DFT results

compound  symmetry  case  method  remark  result
TiRu2Si  Fm-3m  (110) surface, 14.7 Å film  PBEsol  -  density of electronic states g(E) within roughly 0.2 eV on either side of the Fermi level 0.310 states/eV per atom
BeCd2SeTe2(100) slab  I-4m2  8.5 Å thick  r2SCAN  -  IP 5.40 eV
Fe6BSi2  P31m  neutral Fe_{Si}, supercell size: 27 atoms  HSE06  -  density of electronic states g(E) within roughly 0.4 eV on either side of the Fermi level 0.268 states/eV per atom; near-EF spin polarization -52.59 %; net μ_spin per cell 47.52 Bohr magnetons; maximum local spin moment 3.076 Bohr magnetons
PdGeSe4  -  neutral v_{Se} (next to 2 Ge and 1 Pd) in a sheet, supercell size: 36 atoms  HSE06  doubtful  computed maximum gap around the Fermi energy 0.639 eV
Sc4InAlN6  P2/m  neutral v_{Sc} (site 1 of 2), 24-atom supercell, elemental reference states  SevenNet-l3i5 (machine-learned potential)  -  defect formation energy 7.26 eV
BaHg2  Imma  Zn_{Hg}, substituted fraction x = 1/16  HSE06  -  energy of substitution 0.55 eV
Li2CdSb(110) slab  Fm-3m  7.1 Å thick  PBEsol  -  density of electronic states g(E) within roughly 0.2 eV on either side of the Fermi level 0.318 states/eV per atom
Ca2LaGa6  P6/mmm  (10-10) surface, 12.7 Å film  HSE06  -  work function Φ 4.21 eV